Computed values

At the PET-OMat-S (machine-learned potential) level, TaTi2 (space group #227) shows a formation energy of 0.19 eV per atom.
At the rMS-RPBEl level, GeSeTe (space group #11) (remark: doubtful: it includes the strain energy of another functional's geometry) shows a formation energy of -0.06 eV per atom.
According to RPA@r2SCAN, WRhNi2 (space group #139) has a formation energy of -0.05 eV per atom.
At the MACE-MPA-0 (machine-learned potential) level, AgHg2LaBi2 (space group #164) shows a formation energy of -0.27 eV per atom.
At the DFT (PBEsol) level, NbMnPd6 (space group P4/mmm) shows a formation energy of -0.37 eV per atom.
According to DFT-LDA, URhGa5 (space group #123) has a formation energy of -0.43 eV per atom.
At the MACE-MPA-0 (machine-learned potential) level, V4N (space group #221) shows a formation energy of -0.50 eV per atom.
According to vdW-DF2, B3Al5As3Sb5 (space group #160) has a formation energy of 0.01 eV per atom.
According to DFT (PBEsol), Au3Ag4Cu2In3 (space group #156) has a formation energy of 0.05 eV per atom.
At the DFT-LDA level, TiTa2C (space group #65) (remark: doubtful: it includes the strain energy of another functional's geometry) shows a formation energy of -0.33 eV per atom.
According to DFT-LDA, Cs2IrF5 (space group #123) (remark: doubtful: it includes the strain energy of another functional's geometry) has a formation energy of -2.41 eV per atom.
According to DFT (PBEsol), SrCu2GeTe4 (space group #121) has a formation energy of -0.36 eV per atom.
According to HSE06 hybrid DFT, TiFe6Ge4Si2 (space group #191) (remark: doubtful: this method may have relaxed the cell to another structure than the given one) has a formation energy of -0.11 eV per atom.
According to DFT (PBEsol), IrCu4 (space group #71) has a formation energy of 0.11 eV per atom.
At the r2SCAN+D3(BJ) level, Hf2PtSe6 (space group #148) shows a formation energy of -1.12 eV per atom.
At the WC level, ScSe4 (space group P4/mcc) shows a formation energy of -0.80 eV per atom.